Simulation summary

PBE+D3 gives chromium aluminum carbide MAX phase (No. 194) a longitudinal sound velocity of 8.34 km s⁻¹, a transverse sound velocity of 5.11 km s⁻¹ and a ΘD of 759 K. Experiment gives it a longitudinal speed of sound of 7550 m/s (211 MAX phase), a transverse speed of sound of 4770 m/s (211 MAX phase) and a Debye temperature of 644 K (211 MAX phase, from elastic constants).

revPBE predicts that spinel FeCr2S4 (Fd-3m) has a longitudinal sound velocity of 5.82 km s⁻¹, a transverse sound velocity of 3.20 km s⁻¹ and a ΘD of 407 K. When it is measured, the Debye temperature is 250 K (cubic spinel, Moessbauer Debye temperature, Moessbauer spectroscopy).

PBE predicts that skutterudite cobalt triantimonide has a longitudinal sound velocity of 4.67 km s⁻¹, a transverse sound velocity of 2.79 km s⁻¹ and a ΘD of 319 K. In experiments on it, the longitudinal speed of sound is 4.59 km/s (skutterudite, 298 K, 99.5% dense), the transverse speed of sound is 2.8 km/s (skutterudite, 298 K, 95% dense) and the Debye temperature is 307 K (skutterudite).

r2SCAN+D4 gives gallium antimonide a longitudinal sound velocity of 4.28 km s⁻¹, a transverse sound velocity of 2.51 km s⁻¹ and a ΘD of 270 K. Measurements on it find a longitudinal speed of sound of 4.26 km/s (298 K), a transverse speed of sound of 2.52 km/s and a Debye temperature of 266 K (zincblende, 300 K).

rev-vdW-DF2 gives kagome Fe3Sn2 a longitudinal sound velocity of 4.75 km s⁻¹, a transverse sound velocity of 2.66 km s⁻¹ and a ΘD of 350 K.

rev-vdW-DF2 predicts that cesium dihydrogen phosphate (No. 11) has a longitudinal sound velocity of 3.47 km s⁻¹, a transverse sound velocity of 1.85 km s⁻¹ and a ΘD of 242 K.

BEEF-vdW predicts that bcc tantalum has a longitudinal sound velocity of 4.16 km s⁻¹, a transverse sound velocity of 1.98 km s⁻¹ and a ΘD of 251 K. Experimentally, it has a longitudinal speed of sound of 4240 m/s (293 K), a transverse speed of sound of 2036 m/s, or 2.036 km/s (293 K) and a Debye temperature of 240 K (bcc).

vdW-DF-cx gives rock-salt vanadium monoxide (No. 225) a longitudinal sound velocity of 7.63 km s⁻¹, a transverse sound velocity of 4.24 km s⁻¹ and a ΘD of 640 K. Measurements on it find a Debye temperature of 614 K.